GGA-PBEsol run on Ti5Mo (P-1), (001) surface, 19.8 Å film finished: surface energy = 2.0 J/m2
HSE run on Sc3Te4 (C2/m), (110) surface, 11.6 Å film (remark: doubtful: it includes the strain energy of another functional's geometry) finished: surface energy = 0.6 J/m2
vdW-DF2 run on Pt4CuGa (C2/m), (100) surface, 11.0 Å film (remark: doubtful: it includes the strain energy of another functional's geometry) finished: surface energy = 1.2 J/m2
GGA-PBEsol run on NbRh (110) surface (P2_1/m, monoclinic), 9.5 Å slab finished: surface energy = 2.5 J/m2
PET-OMAD-S (machine-learned potential) run on Pd8SbP2 (100) surface (C2/m, monoclinic), 3.5 Å slab finished: surface energy = 1.4 J/m2
MACE-MPA-0 (machine-learned potential) run on NbRuCo (11-20) surface (P6_3/mmc, hexagonal), 8.4 Å slab finished: surface energy = 2.3 J/m2
HSE run on BaAg2Bi2 (100) surface (P4/nmm, tetragonal), 9.9 Å slab (remark: doubtful: it includes the strain energy of another functional's geometry) finished: surface energy = 0.6 J/m2
DFT-LDA run on Sc3FeGa3Sn2 (10-10) surface (P-62m, hexagonal), 6.0 Å slab (remark: doubtful: it includes the strain energy of another functional's geometry) finished: surface energy = 1.2 J/m2